compound	case	functional	remark	solute binding energy relative to a substitutional site in bulk TiSi2, negative if bound [eV]
Mg substituting for Ti at the (131) twin boundary in C54 TiSi2	substituting for Ti 1.0 Å from the boundary plane, one solute atom per 0.73 nm², with a the shortest axis and c the longest	r²SCAN	not checked against measurements	-0.32
Cl substituting for Si at the coincidence interface of C54 TiSi2(001) with bcc Ta(110)	substituting on the most open Si site, one solute atom per 1.18 nm², matched at 6:15 surface cells, rotated by 10.7°, Ta strained by 1.6% and 0.2%, with a the shortest axis and c the longest	r²SCAN	not checked against measurements; an idealized interface, with no sites tried inside the Ta	-0.79
W substituting for Ti at the coincidence interface of C54 TiSi2(001) with two sheets of graphene	substituting on the most compressed Ti site, one solute atom per 0.59 nm², matched at 1:4 surface cells, rotated by 0.1°, graphene strained by -2.8% and -3.4%, with a the shortest axis and c the longest	r2SCAN+rVV10	not checked against measurements; an idealized interface, with no sites tried inside the graphene	0.18